Simulation summary

Crystal & Space group & System & Theory & Result & experimental value \\
\hline
LaPdZn2 & Cmcm & - & r2SCAN meta-GGA & color coordinate L* 81; a* (CIELAB colour) -2; CIELAB b* (+ yellow, − blue) 4; CIE 1976 a,b chroma 4 & - \\
F6 Mo1 W1 & R$\bar{3}$ & - & r²SCAN+U & shear modulus of elasticity 16.1 GPa; Young's modulus of elasticity 40.1 GPa; ν 0.24; density ρ 5.75 g/cm^3; bulk modulus (K) 23.1 GPa; elastic anisotropy (universal index) 7.3 & - \\
Cu2C2N3H2Br2 & C2/c & - & r2SCAN meta-GGA & E(VB) − E(VB−1) in the spin channel of the valence-band maximum 0.00 eV & - \\
Ca1 Fe1 Ga1 O4 & Cmcm & - & HSE06 hybrid DFT & theoretical bandgap energy 4.1 eV & - \\
Li1 Np1 O8 Ti2 & C2/m & Np-237 Moessbauer spectrometry & r2SCAN meta-GGA & Np Mössbauer isomer shift with respect to NpAl$_{2}$ -82 mm/s; quadrupole coupling eQV_zz at the Np site 184.36 mm/s; main component V$_{zz}$ of the EFG tensor at Np 94.2 ×10²¹ V/m²; Np quadrupolar asymmetry parameter η$_{Q}$ 0.08 & - \\
Ca3 Ga2 Sb4 & C2/c & - & r²SCAN+rVV10 shifted to the HSE06 gap & principal refractive index at 589 nm (axis inclined 38° to c) 4.01; refractive index for 589 nm light polarised at an angle of 35° to the a-axis 4.73; refractive index at 589 nm for light polarized along b 5.13 & - \\
Hf1 Rh3 Y2 & P$\bar{3}$m1 & - & r2SCAN meta-GGA & width of the hyperbolic region 0.00 eV; mean imaginary part of the interband dielectric function from 800 to 2500 nm 28 & - \\
Cu3 La1 Si1 & Cmcm & - & r2SCAN meta-GGA & theoretical bandgap energy 0.0 eV & - \\
Au2 Ba6 Cu1 Rh1 & R3 & - & r2SCAN meta-GGA & number of electrons in occupied 5p states per Ba atom 6.0; normalized first moment of the occupied Ba 5p projected density of states about E$_{F}$ -14.20 eV; number of electrons in occupied 4d states per Rh atom 9.1; normalized first moment of the occupied Rh 4d projected density of states about E$_{F}$ -1.72 eV; number of electrons in occupied 3d states per Cu atom 9.9; normalized first moment of the occupied Cu 3d projected density of states about E$_{F}$ -2.71 eV & - \\
Fe1 La4 Sn8 & Pmm2 & - & r2SCAN meta-GGA & main component V$_{zz}$ of the EFG tensor at Fe 1.33 ×10²¹ V/m²; Fe quadrupolar asymmetry parameter η$_{Q}$ 0.62 & - \\
HgCdS2 & R3m & - & r²SCAN+rVV10 & B$_{0}$ 62 GPa & - \\
orthorhombic Ba$_{2}$P$_{2}$O$_{7}$ & - & - & r²SCAN shifted to the HSE06 gap & static index of refraction (electronic only) 1.62; high-frequency dielectric constant 2.62; refractive index at 589 nm 1.63; zero-frequency electronic birefringence Δn(0) 0.007; birefringence at a wavelength of 589 nm 0.008; Abbe's number 73 & - \\
Sc3Co2Cu & P4/mmm & - & r2SCAN meta-GGA & 400–700 nm absorption cross section per volume of a sphere in water in the small-particle limit 16 μm²/μm³; 700–1350 nm absorption cross section per volume of a sphere in water in the small-particle limit 8.6 μm²/μm³ & - \\
La2PtAu3Ga4 & P-4m2 & - & r2SCAN meta-GGA & ρλ along the worst axis 48.8 ×10⁻¹⁶ Ω m² & - \\
As2 Rb2 V1 & Ibam & - & HSE06 hybrid DFT & theoretical min. direct gap 0.82 eV & - \\
Nb3 Zr1 & Immm & - & r2SCAN meta-GGA & theoretical bandgap energy 0.0 eV & Zr0.25Nb0.75 (alloy): band gap 0 eV (metallic, no gap) \\